Calculated properties

Compound; Space group; Theory; ρ_calc [g cm⁻³]; E_coh per atom [eV per atom]
monoclinic Cs₃LiAg₂Bi₂; C2/m; r²SCAN+rVV10; 5.65; 2.34